A Ga atom (bonded to 3 N at 1.87 to 1.89 Å and 1 H at 1.91 Å; bonded to the added H; 3.5 Å into the Al0.25Ga0.75N from the interface at the N face (000-1) of Al0.25Ga0.75N) at interstitial H (charge +1; 5.4 Å into the Al0.25Ga0.75N from the interface at the N face (000-1) of Al0.25Ga0.75N) in a stack of Al2O3 film on the Al0.25Ga0.75N(0001) substrate was studied in PBEsol ΔSCF on HSE06 geometries (remark: atoms' shifts narrowly missed their lab check; one small model of the interface; the glass has partly ordered), where its Ga 2p chemical shift relative to the same atom in the absence of the defect equals 1.23 eV, its initial-state part of the defect-induced Ga 2p BE shift (same atom, with vs. without the defect) equals 1.33 eV and its final-state relaxation contribution to the Ga 2p BE shift vs. the same atom with no defect equals -0.10 eV.